Simulation summary

Task: estimate the r2SCAN meta-GGA result for scandium diffusion by exchange with a vacancy in titanium diboride (TiB₂) (space group P6/mmm) (occupying the Ti lattice site, associated with a missing Ti atom) (remark: not checked against measurements; activation energies built on it missed their lab check).
Answer: migration energy in the (001) plane 6.02 eV, Em (3D), upper bound 9.49 eV and energy of the highest solute–vacancy exchange transition state above the lowest-energy solute–vacancy pair 5.26 eV

Q: What does r2SCAN meta-GGA give for F migration by the interstitial mechanism in zinc-blende CdTe (space group F-43m) (path: the lowest for long-range travel, charge -1) (remark: not checked against measurements)?
A: The migration energy ΔEm is 0.97 eV, the pressure derivative of the migration barrier, dE_m/dP is -3.1 Å³, the strain derivative of the migration barrier for biaxial strain in the (001) plane (tensile positive), minimum over orientations is -25 meV/%, the dE_m/dε for in-plane biaxial strain, (001) plane (ε > 0 in tension, max. over orientations) is 20 meV/%, the (∂Em/∂ε)_min over orientations, uniaxial stress along [110], tension positive is -40 meV/% and the (∂Em/∂ε)_max over orientations, uniaxial stress along [110], tension positive is 16 meV/%.

Task: estimate the RPBE on r²SCAN geometries result for Cdᵢ diffusion in dipalladium silicide (Pd₂Si) (space group P6̄2m) (remark: not checked against measurements; the whole cell distorts, so it may depend on the cell's size; a lower path may be missing).
Answer: migration energy in the (001) plane 3.50 eV, Em (3D), upper bound 3.69 eV and dissolution energy of Cd at the rate-limiting saddle point (reference: bulk cadmium) 4.16 eV

Task: estimate the optB86b-vdW on r²SCAN geometries result for potassium diffusion by exchange with a vacancy in Ru₂Al₃ (space group I4/mmm) (occupying the Al lattice site, associated with a missing Al atom) (remark: not checked against measurements; an upper bound; activation energies built on it missed their lab check).
Answer: migration energy in the (001) plane 1.88 eV and Em (3D), upper bound 3.78 eV